Simulation summary

ωB97X-D3(BJ) run on gas-phase reaction between ScBr3 and GeH2 yielding the insertion product Sc(GeH2Br)Br2 (remark: the bond is only partly broken in the product) finished: Hirshfeld charge on the Sc in the product = 0.40 e, Hirshfeld charge on the Ge in the product = 0.17 e